First-principles data

amorphous multicomponent oxide with In, Ga and Zn cations in a mole ratio of 2:3:1, O atom (of a hydroxyl; neighbours Ga at 1.87 Å (which has 4 O), Ga at 2.26 Å (5 O), In at 2.32 Å (6 O); H at 0.993 Å; 0.99 Å from the defect) at interstitial H (charge +1; as a hydroxyl; nearest metals Zn at 2.3 Å, Zn at 2.4 Å, Ga at 2.4 Å, Ga at 2.5 Å and In at 3.0 Å), 1 eV broadening, energies calibrated against the measured ZnO peak
functional: LAK with a full core hole on r²SCAN geometries
remark: not checked against measurements; a learned potential made the glass
σ_peak (O K-edge absorption, 1st of 2 peaks): 0.83 Mb
O K-edge XAS peak cross-section (peak 2 of 2): 1.26 Mb

THF-loss channel leading to Co(CO)₂(NO)⁻ in gas-phase DEA to Co(CO)₂(NO)·THF, thf: tetrahydrofuran
functional: B2GP-PLYP-D3(BJ)//ωB97X-D3(BJ)
remark: not checked against measurements
thermochemical onset at 0 K: -0.84 eV

zinc-blende InAs (F-43m), Pb on In's site, charge +1, no free-carrier scattering, 1e20 defects/cm³
functional: HSE06 (partly with r²SCAN force constants) + T-matrix and Boltzmann transport
remark: the same calculation in r2SCAN missed its lab check on dopants that give free carriers; the defect's scattering is probably a little low
300 K lattice thermal conductivity with phonon MFPs boundary-limited to 20 nm: 3.01 W m-1 K-1
300 K lattice thermal conductivity with phonon MFPs boundary-limited to 100 nm: 6.31 W m-1 K-1
300 K lattice thermal conductivity with phonon MFPs boundary-limited to 1000 nm: 12.3 W m-1 K-1

layered hexagonal GaN co-doped with 4.17 cat% Mg and 4.17 cat% Ge, held flat, no applied stress, one SQS realization with cell contents Ga₄₄Mg₂Ge₂N₄₈
functional: r²SCAN+rVV10
ECN(Ga): 3.5
mean interatomic distance from Ga to its bonded neighbors: 1.940 Å
ECN(Mg): 4.1
mean interatomic distance from Mg to its bonded neighbors: 2.061 Å
ECN(Ge): 4.1
mean interatomic distance from Ge to its bonded neighbors: 1.914 Å

hydroxylated monoclinic HfO2(001), with 7.6 bridging OH per nm², C atom (in C12H29N3Ta; bonded to 3 H and C; one of 7 alike) of the adsorbed product of the step O-H* + Ta(NtBu)(NEt2)3 → O-Ta(NtBu)(NEt2)2* + HNEt2, coverage 0.95 per nm²
functional: r²SCAN ΔSCF on r²SCAN+rVV10 geometries
remark: its lab check passed, but had no case like this; the product may have lower forms
C 1s core ionization energy (relative to the vacuum level of the surface with no adsorbate, calibrated using one experimental peak): 289.55 eV

clean (010)-oriented NiSi surface (Pnma convention, b shorter than a and c), surface Si atom (bonded to 4 Ni and Si, and to N of the adsorbate; 0.1 Å above the adsorbate-free surface's top heavy atom; one of 2 alike) beside intact adsorbed Hf(NEtMe)4, coverage = 0.44/nm2
functional: r²SCAN+rVV10
remark: the thin slab distorts; the surface is metastable, as it has a lower form
Si-Ni bond length (min): 2.25 Å
Si-Ni bond length (max): 2.36 Å
Si–Si bond length: 2.56 Å
d(Si–N_ads): 1.93 Å

4H-SiC (P63mc), C on Si's site next to O on C's site, 4H polytype, charge +1, spin 1/2, on the hexagonal site of C and the quasi-cubic site of Si, about Cs symmetry, nucleus: C with 4 Si at 1.88 to 1.90 Å, 4.42 Å from the atom with the most spin
functional: DFT-HSE06
A_iso(¹³C): 17.5 MHz
dipolar part of the ¹³C hyperfine interaction, (A∥ − A_iso)/2: 1.73 MHz
atomic spin population (Voronoi partitioning): 0.017 electrons
PAW-sphere s spin population of the atom: 0.003 electrons
p contribution to the site's PAW-sphere spin magnetisation: 0.009 electrons

hydroxylated α-cristobalite SiO₂(101) (single silanols, 4.9 OH/nm²), band of the symmetric C-H stretch of CH3 bonded to C (2 modes per cell) at the reacting site after the step O-SiMe3* + AlMe2(OiPr) → O-AlMe(OiPr)* + SiMe4 (earlier: SiMe3(NMe2) binds at O-H and loses NMe2 as HNMe2), slab model with a cell area of 1.6 nm²
functional: rev-vdW-DF2
remark: such values missed their lab check in r2SCAN+rVV10; the product may have lower forms
ω_harm (intensity-weighted mean): 2937 cm-1

a-In-Ga-O (cation ratio In:Ga = 3:1), O atom (bonded to 3 In and 1 Ga at 1.93 to 2.27 Å), quenched structure 8, no defects
functional: LAK on r²SCAN geometries
remark: such values missed their lab check; a learned potential made the glass
C_Q (e²qQ/h) of ¹⁷O: 1.62 MHz

an extra Ni atom in densified amorphous SiO2, charge +1, Fermi level at mid-gap, mean over cells' lowest sites
functional: r²SCAN+rVV10 on r²SCAN geometries
remark: not checked against measurements; the glass is a bond-switching model
formation energy in the Ni-rich limit (bulk Ni reference): 2.31 eV
E_sol vs. isolated Ni atom: -2.54 eV

c-In₂O₃, substitutional beryllium impurity at the indium site, charge -1, C1 symmetry, local vibrational mode: the 3rd highest of 3 found about its light atoms, mostly of atoms other than the defect's Be, in a phonon gap
functional: PBEsol at r²SCAN's lattice
remark: its lab check passed, but had no case like this
harm. freq.: 266 cm-1

amorphous In-Ga-Zn oxide (In:Ga:Zn = 2:1:3), O atom (bonded to 1 In, 1 Ga and 1 Zn at 1.82 to 2.09 Å), defect-free, quenched sample 7
functional: r²SCAN with semicore states
remark: such values missed their lab check; a learned potential made the glass
C_Q (e²qQ/h) of ¹⁷O: 4.83 MHz

wurtzite ZnO with Ca on 8.33% of the cation sites, (0001) film at +3% biaxial strain, one quasi-random Zn44Ca4O48 cell, uniform polarization reversal through the layered hexagonal structure
functional: r²SCAN+rVV10
transition-state cell volume normalised by the number of cation sites: 22.76 Å3
c/a ratio at the transition state: 1.374
theoretical electronic band gap (at the transition state): 1.7 eV

otherwise clean GaP(110) surface, reaction AsH3(g) + Cl* → AsH2* + HCl(g) (exchange with a surface group; the molecule's H atom bonds to the surface group's Cl atom, and the rest of the molecule stays on the surface) at a surface Ga atom, one P neighbour carrying H, 1.25 nm² slab cell
functional: transition-state theory on RPBE//r²SCAN+rVV10
remark: not checked against measurements; the barrier may be largely the molecule's release from another site; the products lie above the transition state
log10(r/s⁻¹) per free site from the gas at 1 Torr and 400 °C: -4.7
log10(r/s⁻¹) per free site from the gas at 1 Torr and 550 °C: -3.3
log10(r/s⁻¹) per free site from the gas at 1 Torr and 700 °C: -2.3
decadic logarithm of the unimolecular rate constant (s⁻¹) for reaction of the adsorbed complex at 400 °C: 4.7

amorphous In-Zn oxide (In:Zn = 1:1), Zn atom (neighbours O at 1.93, 1.97 and 2.06 Å; H at 1.70 Å; nearest metal Zn at 2.79 Å; 1.7 Å from the defect) at an O vacancy holding two H (charge +2; as one H on metal and a hydroxyl; the missing O was bonded to 2 In and 2 Zn; nearest metals Zn at 1.9 Å, In at 2.1 Å, Zn at 2.6 Å, In at 3.0 Å and In at 3.6 Å)
functional: r²SCAN ΔSCF
remark: not checked against measurements; a learned potential made the glass; without the cell's charged background, about 0.2 eV higher per unit of positive charge
Zn 2p core-level binding energy shift relative to the Zn average in the defect-free film: 0.20 eV

Ti(CH₂)Cl₃* → TiCl₃* + CH₂* on the Si/Ti-terminated C54-TiSi₂(131) surface, indexed with a < b < c
functional: r²SCAN+rVV10//rev-vdW-DF2
remark: the same calculation in rev-vdW-DF2 missed its lab check
forward activation barrier from the adsorbed reactant: 0.61 eV

Sc–N bond cleavage in Sc(OH)₂(H₂O)-NHSc(OH)₂(H₂O) (a cluster model of ScN) by HF₂⁻ in aqueous solution, with 3 extra explicit water molecules and 1 M etchant, route where the new group first attaches to the metal
functional: PBE0-D3(BJ)/SMD//B3LYP-D4
remark: this method missed its lab check; includes the metal's uptake of water; the metal may hold too few waters; forms with a further bridge, which can be much lower, were left out
ΔG of the product complex vs. separated reactants (25 °C): -169.9 kJ mol⁻¹

one Nb atom on free-standing monolayer 1H-WSe2 with O in place of one Se of the upper face, at the transition state for passing through
functional: r²SCAN+rVV10
remark: the highest hop lies on one face, not in the crossing
energy cost of deforming the sheet: 3.46 eV

a-In-Zn-O (cation ratio In:Zn = 2:1), In atom (bonded to 5 O; to 6 O without the defect; 2.49 Å from the defect) at an O vacancy (charge 0; the missing O was bonded to 4 In; nearest metals In at 2.0 Å, In at 2.0 Å, In at 2.5 Å, In at 2.6 Å and In at 3.3 Å)
functional: DFT-r2SCAN
remark: not checked against measurements; a learned potential made the glass; it may ionize in a larger cell; includes a lasting rearrangement of the glass; with the core hole its sign may differ
ΔE_B(In 1s, initial state) with respect to the pristine-film In average: 0.24 eV
initial-state indium 1s core-electron binding energy minus that of the same atom without the defect: 0.28 eV

breaking of the silicon–nitrogen bond of Si(CH₂SiH₃)(OH)₂-NHSiH₃, a cluster mimicking SiCN, by the F⁻ anion with the NH₄⁺ cation in water, with 3 extra water molecules treated explicitly, 1 mol L⁻¹ preassembled etchant, via an associative pathway
functional: PBE0-D3(BJ)/SMD//B3LYP-D4
remark: this method missed its lab check
ΔG(separated reactants → reactant complex) at 25 °C: 13.6 kJ mol⁻¹
Gibbs free energy of the first transition state (Si-F bond formation) relative to the separated reactants at 25 °C: 53.5 kJ mol⁻¹
Gibbs free energy at 25 °C of adduct intermediate Int1 referenced to the infinitely separated reactants: 42.6 kJ mol⁻¹
Gibbs free energy change from the isolated reactants to the second transition state (hydrogen transfer) at 25 °C: 50.9 kJ mol⁻¹
free energy of intermediate 2 (an adduct) with respect to the isolated reactants at 25 °C: 32.5 kJ mol⁻¹
free energy of adduct intermediate IM3 with respect to the isolated reactants at 25 °C: 39.3 kJ mol⁻¹

cubic MgO (#225), substitutional aluminum impurity at the magnesium site neighboring the hydrogen interstitial, charge 0, Cs symmetry, local vibrational mode: the highest of 4
functional: DFT-r2SCAN
harm. freq.: 1854 cm-1
harmonic wavenumber for a supercell of 78 lattice sites with single-k-point sampling: 1848 cm-1
wavenumber ν̃ in the harmonic approximation for ²H on the defect's H site: 1329 cm-1

ordered Hf₀.₅Zr₀.₅O₂ (#7), nitrogen interstitial, μ_tot(q = +5) = 0 μB, μ_tot(q = +4) = 1 μB, q = +4 in a metastable atomic configuration
functional: DFT-HSE06
remark: one charge is never the lowest (negative U); an unsure charge correction; a lower structure may be missing; such values missed their lab check
energy released on relaxing charge state +5 from the equilibrium geometry of charge state +4 to its own: 1.68 eV
energy released on relaxing charge state +4 from the equilibrium geometry of charge state +5 to its own: 4.10 eV

hydroxylated α-Al₂O₃(0001) with 15.3 bridging OH per nm², reaction O-H* + (O)2TaCl3* → (O)3TaCl2* + HCl (later ligand exchange; following O-H* + TaCl5 → O-TaCl4* + HCl and then O-H* + O-TaCl4* → (O)2TaCl3* + HCl; the grafted Ta is bonded to two O and one OH of the surface), computational cell spanning 1.37 nm^2
functional: transition-state theory on rev-vdW-DF2//r²SCAN+rVV10
remark: r2SCAN+rVV10 missed its lab check on barriers; the products lie above the transition state
log10 of the barrier-crossing rate constant (k in s⁻¹) at 100 °C: 2.5
log10 of the barrier-crossing rate constant (k in s⁻¹) at 200 °C: 4.8
log10 of the barrier-crossing rate constant (k in s⁻¹) at 300 °C: 6.3
log10 of the barrier-crossing rate constant (k in s⁻¹) at 400 °C: 7.3

the reaction CH3CH2I* → CH2CH2I* + H* on Ru(0001) precovered with 9.8 O per nm², 1.02 nm² cell
functional: RPBE//rev-vdW-DF2
remark: the barrier may be too high, as the path starts above the reactants' lowest state
forward activation barrier from the adsorbed reactant: 1.68 eV
activation energy of the reverse reaction from the separately adsorbed products: 0.51 eV

hexagonal V₂AlC (#194), O bound to the C vacancy, oxygen absorbed from gaseous O₂ at a site bordered by 6 V, counting the cost of creating the vacancy by moving one C to its elemental phase
functional: r²SCAN+rVV10 on rescaled r²SCAN geometries
remark: not checked against measurements
E_sol (no ZPE): -2.08 eV
heat of solution with the ZPE correction calculated in r2SCAN: -2.05 eV

surface reaction CH₃OH(ads) → CH₃O(ads) + H(ads) on Cp-covered Rh(211) (1.7 Cp nm⁻²), periodic surface cell of 1.78 square nanometres
functional: rev-vdW-DF2
remark: this method missed its lab check on clean surfaces' barriers; the search may have missed a lower arrangement of the layer
forward activation barrier from the adsorbed reactant: 0.56 eV
activation energy of the reverse reaction from the separately adsorbed products: 1.17 eV

clean Ta(110), surface Ta atom (bonded to H and 10 Ta, and to C of the adsorbate; 0.1 Å above the adsorbate-free surface's top heavy atom; one of 3 alike) beside reacted InMe3 (split into CH3In (on Ta) and 2 × CH3 (on Ta)), coverage = 0.81/nm2
functional: r²SCAN ΔSCF on r²SCAN+rVV10 geometries
remark: its lab check passed, but had no case like this; other products may be lower
Ta 4f7/2 binding energy (referenced to the Fermi level, calibrated to one measured line): 22.05 eV
Ta 4f7/2 binding energy shift relative to the substrate peak: 0.48 eV
Ta 4f7/2 BE shift from the substrate line (initial-state part only): 0.58 eV
ΔBE_final(Ta 4f7/2) vs. substrate peak: -0.10 eV

GaN(10-10), with one NH2 on each top Ga and one H on each top N, reaction NH2* + HCOOH → O2CH* + NH3 (surface group's replacement), 0.99 nm² cell
functional: r²SCAN+rVV10
remark: the saddle covers only a later part of the step; so low a frequency is only rough
transition-state ν_imag (lower bound): 93 cm-1

bare anatase TiO2(101), recoil ejection of O from the surface, primary knock-on atom O in the topmost position, 2 O–Ti bonds to the slab, directed along the normal toward vacuum, 1.16 nm² cell, 0 K
functional: DFT-r2SCAN
remark: not checked against measurements
neutral O removal energy at frozen geometry: 8.51 eV

gas-phase dissociative ionization e⁻ + Co(CO)2(NO)(NCMe) → Co(CO)2(NCMe)⁺ (rearranged) + NO + 2 e⁻, NCMe: acetonitrile
functional: r²SCAN-D4//ωB97X-D3(BJ)
remark: not checked against measurements
thermochemical onset at 0 K: 8.70 eV

wurtzite AlN, substitutional zirconium impurity at the aluminum site neighboring the nitrogen self-interstitial, charge +1, spin 1/2, about C1 symmetry, nucleus: Zr with 6 N at 2.03 to 2.66 Å, part of the defect, 2.06 Å from the atom with the most spin
functional: DD-PBE0 on HSE06 geometries
e²qQ/h (⁹¹Zr): 43.0 MHz
atomic spin population (Voronoi partitioning): -0.012 electrons

adsorbed SiH₂OH splitting into adsorbed SiH₂ and OH on tetragonal MoSi₂(110) with Mo/Si termination
functional: r²SCAN+rVV10//rev-vdW-DF2
remark: not checked against measurements
ΔE of reaction with adsorbates at infinite separation: -0.15 eV